Calculated properties

Crystal, Symmetry, System, Theory, Result
tetragonal CrSn₂O₆, No. 136, -2.4% strain applied along the [110] axis, DFT (PBEsol), reflectance at 589 nm 19.93 %; refractive index at 589 nm 2.504; extinction coefficient at 589 nm 0.480; refractive index at 193 nm 1.869; extinction coefficient at 193 nm 1.282
monoclinic Ca₂NbN₃, No. 15, "(010) biaxial strain, ε = -1%", rSCAN, theoretical band gap 2.58 eV
CuAuNiSn2, P3m1, on the lattice of CuAuAgSn2, HSE06 hybrid DFT, theoretical band gap 0.00 eV
tetragonal Ge₂SiN₄, No. 122, -1% strain applied along the [001] axis, DFT (PBEsol), "median energy of the optical transitions 8.457 eV; energy relative to the unstrained cell 0.652 meV/atom; uniaxial stress, positive in tension -1.857 GPa"